Calculated properties

At the HSE06 level, a (001)-oriented triclinic Ag8Cu surface in P-1, No. 2 (6.1 Å thick) shows a calculated band-gap energy of 0.00 eV. At the PBEsol+DMFT level, the (100) surface of CoGaGe in P4/nmm (3.9 Å film) shows a largest lasting magnetic moment of any d shell in the paramagnetic regime of 0.376 μ_B, a maximum short-time (τ = 0) d-shell moment of 1.410 μ_B and a mass enhancement factor of 1.460. At the HSE06 level, a slab cut parallel to the (0001) plane of Rh (about 13 Å thick, with palladium in place of the outermost rhodium) shows a DOS near EF (about ±0.2 eV) of 1.057 states/eV per atom. According to PBEsol, S substituting for N (site 1 of 3) in orthorhombic Hf2Zr4CN5 in Pmmm, No. 47 (on 1 of 20 sublattice sites) has an energy of substitution of 2.36 eV. According to r²SCAN+rVV10, a (10-10)-oriented hexagonal La3CoAl3Si2 surface in P-62m, No. 189 (12.2 Å thick) has a surface energy γ of 1.22 J m-2. According to PBEsol, a (11-20)-oriented rhombohedral PtPd2Ni4 surface in R3m, No. 160 (4.0 Å thick) has a surface energy γ of 2.26 J m-2. At the optB88-vdW level, Ga substituting for Tl in tetragonal AuTlS2 in P4/mbm, No. 127 (on 1 of 8 sublattice sites) (remark: doubtful: it includes the strain energy of another functional's geometry) shows an energy of substitution of 0.51 eV. At the MACE-MPA-0+D3(BJ) (machine-learned potential) level, a (110)-oriented tetragonal Sr4CaO5 surface in I4/m, No. 87 (16.9 Å thick) shows a surface energy γ of 1.20 J m-2. At the r²SCAN+rVV10 level, Cl substituting for S (site 2 of 4) in trigonal SnBi4S7 in P-3m1, No. 164 (on 1 of 21 sublattice sites) (remark: doubtful) shows an energy of substitution of -0.18 eV. At the HLE17 level, Ti substituting for In (site 2 of 2) in InVO4-I (on 1 of 4 sublattice sites) shows a net μ_spin per cell of 1 μ_B and a max. atomic spin moment ms of 0.977 μ_B. At the PBEsol level, a neutral interstitial O atom in rhombohedral Mg4AuSn in R-3m, No. 166 (supercell of 24 atoms) shows a DOS near EF (about ±0.4 eV) of 0.383 states/eV per atom. According to r²SCAN+SOC, monoclinic ZrCu7Al5 in Cm, No. 8 has a DOS near EF (about ±0.4 eV) of 0.276 states/eV per atom. At the PBEsol level, chalcopyrite AgAlS2 in I-42d, No. 122 shows a Voigt–Reuss–Hill shear modulus of 21.15 GPa, a Young's modulus (Voigt–Reuss–Hill average) of 57.98 GPa, a single-crystal elastic constant C11 of 95.47 GPa, a single-crystal elastic constant C12 of 66.18 GPa, a single-crystal elastic constant C13 of 65.08 GPa and a single-crystal elastic constant C33 of 88.60 GPa. According to PBEsol, the neutral Ge vacancy (site 1 of 2) in tetragonal Si4CGe3 in P-4m2, No. 115 (64 atoms per supercell, pure elements as reference) has a formation energy E_f of 1.44 eV. According to v2-sregTM, a slab cut parallel to the (10-10) plane of TaMoFe4 (~8 Å thick) has a net magnetic moment μ of 0.91 μB/atom. At the LDA level, orthorhombic Ag2PO4 in Fddd, No. 70 shows a DOS near EF (about ±0.4 eV) of 0.339 states/eV per atom.